With HSE06, we obtain for KNaPH in P3m1 (+1.5% axial strain in the [11-20] direction) a calculated energy band gap of 1.79 eV.